neutral C atom interacting with a neutral Ga atom in vacuum, lowest-lying state found, measured from the free-atom dissociation limit
functional: scalar-relativistic MP2
remark: not checked against measurements
E_int at R = 0.9 Å: 45.96 eV
E_int at R = 1 Å: 28.81 eV
E_int at R = 1.1 Å: 17.42 eV
E_int at R = 1.2 Å: 9.786 eV
E_int at R = 1.3 Å: 4.859 eV
E_int at R = 1.4 Å: 2.408 eV

neutral Pt atom interacting with a neutral Hg atom in vacuum, lowest-lying state found, measured from the free-atom dissociation limit
functional: scalar-relativistic PBE0
remark: not checked against measurements; lacks spin-orbit coupling, which matters here
E_int at R = 2 Å: 2.883 eV
E_int at R = 2.2 Å: 0.235 eV
E_int at R = 2.4 Å: -0.588 eV

neutral S atom interacting with a neutral Mn atom in vacuum, lowest-lying state found, measured from the free-atom dissociation limit
functional: scalar-relativistic ωB97M-V
remark: not checked against measurements
E_int at R = 0.2 Å: 7684.6 eV
E_int at R = 0.25 Å: 4896.9 eV
E_int at R = 0.3 Å: 3206.0 eV
E_int at R = 0.35 Å: 2180.2 eV
E_int at R = 0.4 Å: 1531.9 eV
E_int at R = 0.45 Å: 1103.2 eV

neutral F atom interacting with a neutral In atom in vacuum, lowest-lying state found, measured from the free-atom dissociation limit
functional: scalar-relativistic MP2
remark: not checked against measurements
E_int at R = 0.5 Å: 885.5 eV
E_int at R = 0.6 Å: 494.0 eV
E_int at R = 0.7 Å: 290.1 eV
E_int at R = 0.8 Å: 177.4 eV
E_int at R = 0.9 Å: 111.6 eV
E_int at R = 1 Å: 70.59 eV